DFT results

* Sc2CrGaC (P4/mmm): r2SCAN meta-GGA volume-normalised absorption cross-section of a small spherical particle in water over 400–700 nm 12 μm²/μm³, volume-normalised absorption cross-section of a small spherical particle in water over 700–1350 nm 6.7 μm²/μm³
* CeRh (Cmcm): r2SCAN meta-GGA real part of the dielectric function at 633 nm 8.2, dielectric loss factor ε″ at 633 nm wavelength 24
* CuNi (#187): r2SCAN meta-GGA imaginary part of the interband dielectric function at 3 eV 10, imaginary part of the interband dielectric function at 5 eV 5.0
* TiMgLa<sub>2</sub>O<sub>6</sub> (#12): r2SCAN meta-GGA average net Bader charge per La atom 2.14 e, average net Bader charge per Mg atom 1.75 e, average net Bader charge per Ti atom 2.32 e, average net Bader charge per O atom -1.39 e
* Sn<sub>3</sub>Ti<sub>5</sub>Se (#193): r2SCAN meta-GGA Se 4p electron count per atom (filled states) 4.4, E<sub>F</sub>-referenced center of mass of the occupied Se 4p partial DOS -5.56 eV
* Zr6CrRu5 (Immm): r2SCAN meta-GGA orbital-resolved DOS at E<sub>F</sub> for Zr 4d (eV⁻¹ per Zr atom) 0.38, orbital-resolved DOS at E<sub>F</sub> for Cr 3d (eV⁻¹ per Cr atom) 1.43, orbital-resolved DOS at E<sub>F</sub> for Ru 4d (eV⁻¹ per Ru atom) 0.23
* PtK<sub>2</sub>TeSe (#44): r2SCAN+rVV10 average Bader volume of K 21.8 Å3, average Bader volume of Pt 27.6 Å3, average Bader volume of Te 40.1 Å3, average Bader volume of Se 34.3 Å3
* Sn<sub>2</sub>InSr (#123): r2SCAN meta-GGA average net Bader charge per Sr atom 1.33 e, average net Bader charge per In atom 0.02 e, average net Bader charge per Sn atom -0.67 e